Computed values

r2SCAN+rVV10 predicts that RuO$_4$ precursor or reactant on an unpassivated α-MoO$_3$(010) surface (adsorbed without dissociation, 0.77/nm²) has a closest nonbonded contact between adsorbate Ru and surface O of 3.17 Å and a largest adsorption-induced change in Ru-O bond length of 0.008 Å.